{"formula": "orthorhombic NbTiSi2", "sg": "Cmmm", "xc": "DFT (r2SCAN)", "remark": "doubtful: it includes the strain energy of another functional's geometry", "heat of formation [eV atom⁻¹]": -0.42}
{"formula": "tetragonal Ru2NiSi6", "sg": "I4/mmm", "xc": "PET-OMat-S (machine-learned potential)", "heat of formation [eV atom⁻¹]": -0.33}